Calculated properties

Within r²SCAN, a (0001)-oriented LiSiC surface (space group P3̄m1, #164) is found to have a surface energy of 0.2 J/m2.
The (001) surface of EuRhAsF (space group P4/nmm) (another cut) was studied in r²SCAN, where its surface energy equals 1.2 J/m2.
a (112̄0)-oriented HgSi₂O₄ surface (space group P3m1, #156) was studied in r²SCAN (remark: perhaps lowered by a distortion), where its surface energy equals 1.6 J/m2.
Within r2SCAN+rVV10, a (023)-oriented Sr₅GeTe₃ surface (space group Cmcm, #63) (remark: may be polar) is found to have a surface energy of 0.6 J/m2.